Computed values

1. BaBOF3 [P21/c]: r²SCAN modulus of rigidity (G) 31.6 GPa, E-modulus 79.4 GPa, Poisson's ratio ν 0.25, density 4.72 g/cc, bulk modulus of elasticity 46.2 GPa, elastic anisotropy index Aᵁ 1.6
2. Cr2RuC [R3m]: r²SCAN modulus of rigidity (G) 140 GPa, E-modulus 348 GPa, Poisson's ratio ν 0.24, density 8.40 g/cc, bulk modulus of elasticity 226 GPa, elastic anisotropy index Aᵁ 0.23
3. CrMn2GaC [P4/mmm]: r²SCAN modulus of rigidity (G) 96.5 GPa, E-modulus 237 GPa, Poisson's ratio ν 0.23, density 6.66 g/cc, bulk modulus of elasticity 146 GPa, elastic anisotropy index Aᵁ 0.38
4. ScMgAu2Si2 [P-6m2]: r²SCAN modulus of rigidity (G) 59.3 GPa, E-modulus 151 GPa, Poisson's ratio ν 0.27, density 8.22 g/cc, bulk modulus of elasticity 108 GPa, elastic anisotropy index Aᵁ 0.14
5. Li2Ti6O13 [C2/m]: r²SCAN modulus of rigidity (G) 41.3 GPa, E-modulus 113 GPa, Poisson's ratio ν 0.37, density 3.25 g/cc, bulk modulus of elasticity 138 GPa, elastic anisotropy index Aᵁ 5.4
6. ZrTaAs [Pnma]: r²SCAN modulus of rigidity (G) 94.4 GPa, E-modulus 240 GPa, Poisson's ratio ν 0.27, density 10.6 g/cc, bulk modulus of elasticity 174 GPa, elastic anisotropy index Aᵁ 0.51
7. AgIn2Ga [Amm2]: r²SCAN modulus of rigidity (G) 12.8 GPa, E-modulus 35.6 GPa, Poisson's ratio ν 0.39, density 7.69 g/cc, bulk modulus of elasticity 49.3 GPa, elastic anisotropy index Aᵁ 1.0
8. rhombohedral CsGeI3: r²SCAN+rVV10 modulus of rigidity (G) 9.1 GPa, E-modulus 22.3 GPa, Poisson's ratio ν 0.23, density 4.63 g/cc, bulk modulus of elasticity 13.7 GPa, elastic anisotropy index Aᵁ 0.36
9. LaPt4Zn6 [P-6m2]: r²SCAN modulus of rigidity (G) 31.8 GPa, E-modulus 88.4 GPa, Poisson's ratio ν 0.39, density 11.7 g/cc, bulk modulus of elasticity 134 GPa, elastic anisotropy index Aᵁ 0.07
10. Cr3FeAs4 [P2/m]: r²SCAN modulus of rigidity (G) 57.4 GPa, E-modulus 144 GPa, Poisson's ratio ν 0.26, density 6.38 g/cc, bulk modulus of elasticity 99.3 GPa, elastic anisotropy index Aᵁ 0.65
11. Sr7CaPd2O12 [R32]: r²SCAN modulus of rigidity (G) 60.2 GPa, E-modulus 152 GPa, Poisson's ratio ν 0.26, density 5.51 g/cc, bulk modulus of elasticity 107 GPa, elastic anisotropy index Aᵁ 0.16
12. RuPdGaAl [Pmmm]: r²SCAN modulus of rigidity (G) 92.9 GPa, E-modulus 241 GPa, Poisson's ratio ν 0.30, density 9.23 g/cc, bulk modulus of elasticity 200 GPa, elastic anisotropy index Aᵁ 0.16